Calculations on Ni$_{2}$WHfB$_{2}$ (space group Pmn2$_{1}$) with r2SCAN yield a ΔE$_{f}$ of -0.54 eV/atom.
With r2SCAN, we obtain for AlGaN$_{2}$ (space group Pmc2$_{1}$) a ΔE$_{f}$ of -1.14 eV/atom.
With HSE06+D3, we obtain for beta-tellurium dioxide (space group Pbca) a ΔE$_{f}$ of -0.99 eV/atom. Experimentally, TeO2 (Pbca) has a formation enthalpy of -77.1 kcal/mol (tellurite).
With r2SCAN, we obtain for VCu$_{2}$LiSe$_{4}$ (space group P$\bar{4}$2m) a ΔE$_{f}$ of -0.76 eV/atom.
Calculations on Ir$_{3}$Li$_{4}$F (space group P6$_{3}$/mmc) with r2SCAN+rVV10 yield a ΔE$_{f}$ of -0.93 eV/atom.
Calculations on In$_{2}$CdMg (space group F$\bar{4}$3m) with r2SCAN+rVV10 yield a ΔE$_{f}$ of 0.04 eV/atom.
Calculations on GaSb3O6 (space group P21/c) with r2SCAN+rVV10 yield a ΔE$_{f}$ of -1.59 eV/atom.
With r2SCAN, we obtain for antifluorite lithium sulfide a ΔE$_{f}$ of -1.51 eV/atom. In the lab, it shows a formation enthalpy of -441.4 kJ/mol (298.15 K).